First-principles data

r²SCAN+rVV10 shifted to the HSE06 gap gives Rb2LaYSe4 in P2/m a zero-frequency electronic refractive index of 2.24, an ion-clamped dielectric constant of 5.03, a refractive index at 589 nm of 2.39, a long-wavelength birefringence of 0.111, a double refraction for 589 nm light of 0.152 and an Abbe value of 11.
When RbI (Fm-3m) is measured, the refractive index is 1.608 (at 10000 nm) and the electronic permittivity is 2.63 (NaCl structure, square of refractive index). r²SCAN shifted to the HSE06 gap + SOC predicts that rock-salt RbI in Fm-3m has a zero-frequency electronic refractive index of 1.70, an ion-clamped dielectric constant of 2.88, a refractive index at 589 nm of 1.74, an Abbe value of 26, an E_onset (direct absorption, α = 1/μm) of 4.64 eV and a theoretical optical absorption onset relative to Eg of 0.02 eV.
r²SCAN+rVV10 gives CsK2BAs2 in C2/c an electron DOS effective mass of 0.48 m_0, a NC (300 K) of 8.4e+18 cm⁻³, a splitting between the lowest and second-lowest conduction bands of 0.76 eV, a mh of 1.2 m_0, a hole density-of-states effective mass of 1.4 m_0 and an effective valence band density of states (300 K) of 4.1e+19 cm⁻³.
r²SCAN+rVV10 predicts that C11H14Cl3NO3 in P2_1 has an E_hull of 234 meV per atom, a cohesion energy of 4.54 eV per atom and a calculated density of 1.49 g/cm³.